Calculated properties

BaNdPt4 in F-43m | PBEsol | density of states within about 0.2 eV of the Fermi level: 1.641 states/eV per atom | spin polarisation near the Fermi level: 56.40 % | largest spin moment on one atom: 3.128 μB